r2SCAN predicts that cubic intermetallic LuMgZn₂ (Fm3̄m) has a bulk resistivity at room temperature of 8.7 μΩ-cm.
r2SCAN predicts that orthorhombic scandium zinc aluminum germanide Sc₃ZnAl₇Ge (Cmcm) has a bulk resistivity at room temperature of 17.0 μΩ-cm.
r2SCAN predicts that LuAg4 (I4/m) has a bulk resistivity at room temperature of 8.8 μΩ-cm.
r2SCAN gives monoclinic Zr₈C₂N₃ (C2/m) a bulk resistivity at room temperature of 65.0 μΩ-cm.
r2SCAN predicts that cubic intermetallic CaMg₂ (Fd3̄m) has a bulk resistivity at room temperature of 9.3 μΩ-cm.
PBEsol predicts that Zr2AsP (P63/mmc) has a bulk resistivity at room temperature of 22.7 μΩ-cm.
r2SCAN gives hexagonal intermetallic Ni₉In₇Ga₂ (P6/mmm) a bulk resistivity at room temperature of 10.4 μΩ-cm.
r2SCAN gives tetragonal NiSmBC (P4/nmm) a bulk resistivity at room temperature of 20.0 μΩ-cm.
r2SCAN gives trigonal intermetallic Er₂Hg₃Ga (P3m1) a bulk resistivity at room temperature of 69.9 μΩ-cm.
r2SCAN gives hexagonal intermetallic Pt₂SnBi (P6̄m2) a bulk resistivity at room temperature of 13.0 μΩ-cm.
r2SCAN predicts that trigonal intermetallic Lu₄Cu₃ZnSn₄ (P3m1) has a bulk resistivity at room temperature of 29.2 μΩ-cm.
r2SCAN gives orthorhombic magnesium rhodium boride Mg₂Rh₂B (Cmce) a bulk resistivity at room temperature of 7.1 μΩ-cm.
r2SCAN predicts that orthorhombic intermetallic Ta₂MoTc₂ (Cmmm) has a bulk resistivity at room temperature of 5.6 μΩ-cm.
r2SCAN predicts that monoclinic nickel palladium silicide Ni₃PdSi₄ (P2₁/m) has a bulk resistivity at room temperature of 14.1 μΩ-cm.
r2SCAN predicts that Ir5Sn6Bi (I4mm) has a bulk resistivity at room temperature of 65.8 μΩ-cm.
r2SCAN gives La2Zn17 (R-3m) a bulk resistivity at room temperature of 20.4 μΩ-cm.
r2SCAN predicts that tetragonal dysprosium magnesium silicide Dy₂MgSi₂ (P4/mbm) has a bulk resistivity at room temperature of 36.0 μΩ-cm.
r2SCAN predicts that rhombohedral Zr₂MgB₄C (R3̄m) has a bulk resistivity at room temperature of 18.1 μΩ-cm.
r2SCAN gives orthorhombic tungsten nitride W₇N (Amm2) a bulk resistivity at room temperature of 18.5 μΩ-cm.
r2SCAN predicts that orthorhombic intermetallic SrCuZn₂ (Cmcm) has a bulk resistivity at room temperature of 18.2 μΩ-cm.
r2SCAN gives cubic dysprosium arsenide (Fm3̄m) a bulk resistivity at room temperature of 29.7 μΩ-cm.
r2SCAN predicts that DyZnGa (P63mc) has a bulk resistivity at room temperature of 19.6 μΩ-cm.
r2SCAN gives trigonal silver lead oxide Ag₅Pb₂O₆ (P3̄1m) a bulk resistivity at room temperature of 49.0 μΩ-cm.
PBEsol gives rhombohedral intermetallic Ba₃Pd₂Cu₂ (R3̄m) a bulk resistivity at room temperature of 23.5 μΩ-cm.